DFT results

1. Ag₂AsS₃ (Imm2), -3% biaxial strain in the (100) plane: LDA (remark: doubtful: the average over energy may be far from the value at the Fermi level itself, and can even change the other way) density of states within about 0.2 eV of the Fermi energy 0.535 states/eV per atom
2. trigonal BaSi₂, -2.25% biaxial strain in the (11-20) plane: PBEsol+SOC density of states within about 0.2 eV of the Fermi energy 0.359 states/eV per atom, Fermi velocity averaged over the Fermi surface 5.636 10⁵ m/s